Computed values

Crystal, Space group, System, Theory, Remark, Result
Sc3In2N5, I4/mmm, -, GGA-PBEsol, -, calculated density 6.120 g/cm^3; average nearest-neighbor distance ⟨d_NN⟩ 2.238 Å; unit-cell parameter a 3.209 Å; unit-cell parameter c 22.89 Å; avg. NN distance at the In site (6 neighbors) 2.289 Å
In4As2PSb, I-4, "biaxial ε_∥ = -1%, (001) plane", GGA-PBEsol, -, strain-induced change in total energy 1.334 meV per atom; mean in-plane stress σ_∥ (positive = tensile) -0.747 GPa
HfZrMo2, Fm-3m, -, SevenNet-0 (machine-learned potential), -, cell volume per atom 19 A^3/atom
ZrNbCGa, P-3m1, -, r2SCAN+D3(BJ)-ATM, -, cell volume per atom 16 A^3/atom
Ni5AuSn6, R-3, 12 GPa, PET-OMat-S (machine-learned potential), without LO-TO splitting, highest phonon wavenumber at q = 0 (without LO–TO splitting) 295 1/cm
Li2AgAuHfS4, I222, -, LDA, -, harmonic mean of the directional hole effective masses 0.702 m0
LaAg4, I4/mmm, -, r²SCAN, -, cell volume per atom 22 A^3/atom
TiNi2, Cmcm, -, LDA, doubtful: it includes the strain energy of another functional's geometry, heat of formation -0.4 eV per atom